{"compound": "freestanding (001)-oriented ZrO2 thin film 6 cation layers thick, cut from the ferroelectric orthorhombic Pca2_1 phase", "system": "polar axis ∥ c, H2O coverage of 1 per 27 Å² cell on each face, face signs from as-cut P", "method": "PBEsol on r2SCAN+rVV10 geometries", "remark": "not checked against measurements; the film left that phase as it relaxed, and what it became depends on the search", "surface excess energy per unit area relative to the parent crystal and gaseous H2O at 0 K, averaged over both sides [J m⁻²]": 0.426, "total energy referenced to the bulk monoclinic (P21/c) crystal and isolated H2O molecules at T = 0 K [meV per cation]": 170.6}
{"compound": "free-standing (112) slab of tetragonal (P42/nmc) Hf0.5Zr0.5O2 with 8 cation layers", "system": "indexed with a = 3.6 Å, b = 3.6 Å, c = 5.2 Å, alternating Hf/Zr layers, no adsorbates", "method": "r2SCAN on r2SCAN+rVV10 geometries", "remark": "not checked against measurements; the film left that phase as it relaxed, and what it became depends on the search", "surface excess energy per unit area relative to the parent crystal, averaged over both sides [J m⁻²]": 1.525, "energy with respect to the bulk monoclinic (P21/c) phase [meV per cation]": 550.3, "abs. face-to-face vacuum-level offset [eV]": 0.00}
{"compound": "freestanding (001)-oriented HfO2 thin film 6 cation layers thick, cut from the ferroelectric orthorhombic Pca2_1 phase", "system": "bulk P ∥ c, 1×2 cell, 3 × [F⁻(ads) on the +P face, substitutional F_O on the −P face] per 52 Å² cell", "method": "r2SCAN+rVV10", "remark": "not checked against measurements; includes the effect of the field from its faces' net charge; it may have no barrier to the lower form; only metastable", "area-normalized excess energy ΔE/2A (average of both faces, relative to the crystal and free HF and H2O at 0 K) [J m⁻²]": 0.767, "ΔE vs. bulk m-phase (P21/c) and free HF and H2O at 0 K [meV per cation]": 253.8, "E_rel with respect to the lowest minimum located for this film [meV per cation]": 12}